orthorhombic Ga3AlSbAs3 (Amm2) by r²SCAN (remark: without LO-TO splitting) -> top optical phonon 339 cm⁻¹